crystal & symmetry & case & method & remark & result \\
\hline
Pd8AgZn2 & - & (010) film, about 10 Å thick (on the ordered crystal's own axes), with Ni for the outermost Pd & GGA-PBEsol & - & density of states within about 0.2 eV of the Fermi level 0.982 states/eV per atom; spin polarisation near the Fermi level -35.35 %; largest spin moment on one atom 0.643 μB \\
AuSe$_6$Br$_2$ & P$\bar{1}$ & - & rVV10 & doubtful: the average over energy may be far from the value at the Fermi level itself, and can even change the other way & density of states within about 0.4 eV of the Fermi level 0.333 states/eV per atom \\
La$_2$AsSe & I4$_1$/amd & substitutional Sn impurity at the As site ($\mathrm{Sn_{As}}$), substitution level 1/8 & LDA & doubtful: it includes the strain energy of another functional's geometry & substitution energy 1.9 eV \\
LuScO3 & Pnma & - & HSE06 & - & formation energy -3.7 eV per atom \\
K3NaCu2As2 & Pm & Cd substituting for Na, 1 in 4 & PET-OMAD-S (machine-learned potential) & - & substitution energy 0.9 eV \\
Ba5Ta4O15 & P-3m1 & Sc substituting for Ta (3-fold site), 1 in 4 & GGA-PBEsol & - & net spin moment of the cell 2 μB; largest spin moment on one atom 0.584 μB \\
Ge$_2$SbPTe$_6$ & Pm & - & r²SCAN+rVV10 & - & mean distance from Sb to its 6 nearest neighbours 3.009 Å; mean distance from P to its 6 nearest neighbours 2.830 Å \\
Sc$_2$IrAl & Fm$\bar{3}$m & substitutional Hf impurity at the Sc site ($\mathrm{Hf_{Sc}}$), substitution level 1/16 & HSE12s & - & density of states within about 0.4 eV of the Fermi level 0.252 states/eV per atom \\
Hg2Zn2S3Te & Pm & Br substituting for S (site 3 of 6), 1 in 12 & BEEF-vdW & - & substitution energy 0.0 eV \\
Ti2Ni & Fd-3m & Ir substituting for Ni, 1 in 8 & OFR2 & - & density of states within about 0.4 eV of the Fermi level 1.276 states/eV per atom \\
HfRhPdSn(110) & F$\bar{4}$3m & 9.2-Å-thick slab & r²SCAN+SOC & doubtful: it includes the strain energy of another functional's geometry & surface energy 1.4 J/m² \\
Sr$_3$GaSb$_3$ & P2$_1$/c & substitutional Si impurity at the Ga site ($\mathrm{Si_{Ga}}$) (site 1 of 2), substitution level 1/8 & r²SCAN & - & substitution energy 1.4 eV \\
La$_8$Bi$_2$As$_3$PTe$_2$ & C2/m & - & HSE12s & - & density of states within about 0.4 eV of the Fermi level 0.281 states/eV per atom; energy of mixing from La4BiAs2Te and La4BiP2Te in the P2/m structure 0.550 meV/atom \\
Y$_6$RhIn$_2$ & P$\bar{6}$2m & neutral Y antisite on the In site ($\mathrm{Y_{In}}$), 27 atoms per supercell, pure elements as reference & PET-OMAD-S (machine-learned potential) & - & formation energy 1.4 eV \\
ordered Zr$_{0.2}$Ti$_{0.8}$ & C2/m & substitutional Sc impurity at the Ti site ($\mathrm{Sc_{Ti}}$), substitution level 1/24 & LDA & doubtful: it includes the strain energy of another functional's geometry & substitution energy 0.2 eV \\
YPd$_2$Sb(10$\bar{1}$0) & P6$_3$/mmc & 11.7-Å-thick slab & GGA-PBEsol & - & surface energy 1.5 J/m² \\